Ba₂Ti₄O₉F₂ (C2/m, monoclinic), antisite F on the O sublattice (F_O), 4i site at (0.12, 0, 0.35) by hybrid DFT (HSE06) (remark: further charges may be stable) -> (0/+) donor level above the valence band 3.59 eV, (0/+) donor level below the conduction band 0.52 eV